YAu2Al2(100) (No. 139), film 4.1 angstroms in thickness by r2SCAN -> mean NN distance 2.653 angstrom, slab thickness d between the centres of the outermost atoms 2.387 angstrom, shortest interatomic distance 2.558 angstrom
barium disilicide (BaSi2) (No. 191), (10-11)-oriented surface, film 11.6 angstroms in thickness by r2SCAN -> mean NN distance 2.703 angstrom, slab thickness d between the centres of the outermost atoms 9.641 angstrom, shortest interatomic distance 2.360 angstrom
GdCu2Si2 (I4/mmm), (100) surface, 4.0 Å film by PBEsol -> mean NN distance 2.452 angstrom, slab thickness d between the centres of the outermost atoms 2.201 angstrom, shortest interatomic distance 2.334 angstrom
Cs2SnBr4I2(100) (No. 139), film 15.9 angstroms in thickness by HSE06 -> mean NN distance 2.956 angstrom, slab thickness d between the centres of the outermost atoms 15.82 angstrom, shortest interatomic distance 2.605 angstrom
aluminum antimonide (AlSb) (No. 136), (100)-oriented surface, film 18.7 angstroms in thickness by PBEsol -> mean NN distance 2.649 angstrom, slab thickness d between the centres of the outermost atoms 14.81 angstrom, shortest interatomic distance 2.599 angstrom
Tl2MnSnTe4(100) (No. 121), film 4.2 angstroms in thickness by HSE06 (remark: not the ground state) -> mean NN distance 2.973 angstrom, slab thickness d between the centres of the outermost atoms 2.880 angstrom, shortest interatomic distance 2.768 angstrom
RhNiCu4(110) (No. 123), film 3.6 angstroms in thickness by PBEsol -> mean NN distance 2.423 angstrom, slab thickness d between the centres of the outermost atoms 1.772 angstrom, shortest interatomic distance 2.376 angstrom
rock-salt KBr (Fm-3m), (001) surface, 19.7 Å film by HSE06 -> mean NN distance 3.319 angstrom, slab thickness d between the centres of the outermost atoms 16.70 angstrom, shortest interatomic distance 3.291 angstrom
nickel monoaluminide (NiAl) (No. 156), (11-20)-oriented surface, film 4.1 angstroms in thickness by PBEsol -> mean NN distance 2.363 angstrom, slab thickness d between the centres of the outermost atoms 2.945 angstrom, shortest interatomic distance 2.302 angstrom
CoPSe (P213), (001) surface, 5.5 Å film by r2SCAN -> mean NN distance 2.212 angstrom, slab thickness d between the centres of the outermost atoms 3.847 angstrom, shortest interatomic distance 2.164 angstrom
MgHgS2, (010) film, about 9 Å thick (on the ordered crystal's own axes), with Cd for the outermost Hg by PBEsol -> mean NN distance 2.434 angstrom, thickness excluding van der Waals radii 7.922 angstrom, distance from a substituted site to the nearest host atom in the film 2.369 angstrom
Ti3Co2Ga3 (P-62m), (10-10) surface, 17.1 Å film by r2SCAN -> mean NN distance 2.483 angstrom, slab thickness d between the centres of the outermost atoms 15.95 angstrom, shortest interatomic distance 2.334 angstrom
LaNiCu2(11-20) (No. 160), film 4.1 angstroms in thickness by r2SCAN -> mean NN distance 2.382 angstrom, slab thickness d between the centres of the outermost atoms 2.234 angstrom, shortest interatomic distance 2.310 angstrom
Ir3Sn4(10-11) (No. 166), film 10.7 angstroms in thickness by r2SCAN -> mean NN distance 2.666 angstrom, slab thickness d between the centres of the outermost atoms 8.982 angstrom, shortest interatomic distance 2.632 angstrom
MnAu5Cu6(001) (No. 71), film 5.9 angstroms in thickness by r2SCAN -> mean NN distance 2.641 angstrom, slab thickness d between the centres of the outermost atoms 4.086 angstrom, shortest interatomic distance 2.611 angstrom
Au3Zn(11-20) (No. 187), film 5.8 angstroms in thickness by r2SCAN -> mean NN distance 2.598 angstrom, slab thickness d between the centres of the outermost atoms 4.466 angstrom, shortest interatomic distance 2.544 angstrom